Simulation summary

DFT (PBEsol) run on YIrAl (space group Imma) finished: DOS within ~0.4 eV of E_F = 0.625 states/eV per atom, modulus of rigidity (Hill average) = 64.97 GPa, E_Hill = 169.4 GPa
DFT (PBEsol) run on rhombohedral In1 O4 Sc1 Zn1 (space group R3m, #160), Li_{Zn} defect, 14.3% Li doping (remark: doubtful) finished: total spin moment per cell = 0.470 μ_B, max. atomic spin moment m_s = 0.039 μ_B
PBE+D4 run on ordered In0.5Ga0.5Te, 2D slab (remark: doubtful) finished: CBM depth below vacuum = 3.83 eV
DFT (PBEsol) run on cubic ordered HgTe0.75Se0.25 (space group P-43m, #215), Se_{Hg} (q = 0) defect, calculated in a cell of 32 atoms finished: mean outward displacement of first-shell atoms from the defect site = 0.050 angstrom, maximum host-atom displacement = 0.305 angstrom
DFT (PBE) run on CoFe, (110) film, about 12 Å thick finished: work function φ = 4.93 eV
SCAN run on trigonal Al4 N3 P1 (space group P3m1, #156), Li_{i} (q = 0) defect, 32-atom simulation cell, with respect to the elemental phases (remark: doubtful: it includes the strain energy of another functional's geometry) finished: formation energy = 1.39 eV
PET-OMat-S (machine-learned potential) run on monoclinic ordered Ge0.4Si0.6(100) (space group C2/m, #12), slab thickness 5.7 Å, H-passivated finished: γ (relative to bulk and molecular H2) = 0.219 J m-2
DFT (r2SCAN) run on Bi5 Sb1 Te9, Bi_{Te} (q = 0) defect (site 7 of 9) in a sheet, calculated in a cell of 30 atoms (remark: doubtful) finished: work function φ = 5.44 eV
MACE-MPA-0 (machine-learned potential) run on orthorhombic C1 Hf2 N1(010) (space group Pmmn, #59), 4.5-Å-thick slab finished: surface energy per unit area = 1.82 J m-2
revTPSS run on trigonal ordered Ge0.375Si0.625 (space group P3m1, #156), Ge_{i} (q = 0) defect, 32-atom host supercell, Ge-rich regime (remark: doubtful: it includes the strain energy of another functional's geometry) finished: formation energy = 2.59 eV
HSE06@PBE run on tetragonal ordered Ba0.5Sr0.5Cl2 (space group P4/mmm, #123) finished: computed direct gap E_g,dir = 6.514 eV
hybrid DFT (HSE06) run on rutile MnO2, O_{i} (q = 0) defect, calculated in a cell of 24 atoms finished: total spin moment per cell = 0.000 μ_B, max. atomic spin moment m_s = 2.547 μ_B
MACE-MPA-0 (machine-learned potential) run on rock-salt YBi (space group Fm-3m) finished: longitudinal acoustic velocity (polycrystalline average) = 3.455 km/s, transverse wave speed c_T in a polycrystalline solid = 1.985 km/s, Debye temperature (elastic) = 206.8 K
DFT (LDA) run on orthorhombic Br1 Cr1 O1 (space group Pmmn, #59), 2D slab, 2L finished: max. atomic spin moment m_s = 2.397 μ_B
DFT (PBEsol) run on tetragonal Ir1 O4 W1 (space group P-421m, #113), Nb_{W} defect, 12.5% Nb doping finished: unit-cell edge length a = 4.607 angstrom, lattice parameter c = 6.261 angstrom, ⟨d_NN⟩ (dopant site, 6-fold coordination) = 2.014 angstrom, atomic volume change ΔΩ/Ω_0 = 0.290 %
DFT (PBE) run on AlTaO4 (space group Pbcn), (010) surface, 16.9 Å film finished: CBM depth below vacuum = 3.71 eV
DFT (LDA) run on TiHfCN (space group P4/mmm), (110) surface, 9.0 Å film finished: DOS within ~0.2 eV of E_F = 0.255 states/eV per atom
DFT (LDA) run on orthorhombic As1 S3 Sb1 (space group Pmn21, #31) finished: m_h* (harmonic average over directions) = 1.144 m0
DFT (PBE) run on W2MoSi6 (space group C222), (001) surface, 6.6 Å film finished: work function φ = 4.34 eV
WC run on B1 YSb(001), 18.6-Å-thick slab finished: work function φ = 4.23 eV
HSE03 run on Li3AgCl3Br (space group I4mm), (100) surface, 5.2 Å film finished: ionization energy = 7.21 eV
EAM (force field) run on trigonal Co1 Fe3 Ni1 Pt1(11-20) (space group P3m1, #156), 6.0-Å-thick slab finished: surface energy per unit area = 2.12 J m-2
DFT (PBE) run on rhombohedral C1 Ca1 N2 (space group R-3m, #166), O_{i} (q = 0) defect, calculated in a cell of 32 atoms finished: maximum host-atom displacement = 0.947 angstrom
DFT (PBE) run on orthorhombic Mo2 Nb1 Ti1(010) (space group Imm2, #44), 8.8-Å-thick slab (remark: doubtful: it includes the strain energy of another functional's geometry) finished: surface energy per unit area = 2.37 J m-2